MnSnF6 (space group R-3) by Boltzmann equation in r2SCAN (remark: without scattering by spins) -> ratio of the best direction's lattice thermal conductivity to the worst's at 300 K by the Boltzmann equation in r2SCAN 1.38, lattice thermal conductivity in its worst direction at 300 K by the Boltzmann equation in r2SCAN 3.17 W/(m K), mean lattice thermal conductivity in r2SCAN at 300 K 3.57 W/(m K)